Calculated properties

Q: What does PBEsol+DMFT give for the (101) surface of CaCo2Sn2 in I4/mmm (3.9 Å film)?
A: The maximum long-time d-shell magnetic moment in the paramagnetic phase is 0.683 μ_B, the maximum short-time (τ = 0) d-shell moment is 1.525 μ_B and the quasiparticle mass enhancement is 2.196.

Task: estimate the HISS result for a (010) slab of orthorhombic MgZnTe2 in Pna21 (8.9 Å film) (remark: doubtful: it includes the strain energy of another functional's geometry).
Answer: surface energy σ 0.30 J m-2

Q: What does HSE06 hybrid DFT give for a (010) slab of orthorhombic TiV2WN2 in Imm2 (4.2 Å film)?
A: The calculated E_gap is 0.00 eV.

Task: estimate the r2SCAN meta-GGA result for a (001) slab of monoclinic Au3CuIn in P21/c (8.3 Å film).
Answer: mean density of states in a window of roughly ±0.2 eV centred on EF 0.373 states/eV per atom